Calculated properties

Sb2Te3 (space group R-3m), sheet, 2 layers by PBE+D3(BJ) -> orientationally averaged effective hole mass (harmonic average) 0.132 m0